Computed values

Task: estimate the DD-RSH-CAM result for interstitial Pt in ferroelectric LiTaO3 in R3c (remark: a lower state may be missing; a further charge may be stable; the carriers may be the host's own; a charge may not be stable; the guest may have taken a host atom's site; this method missed its lab check).
Answer: most positive stable charge 6 e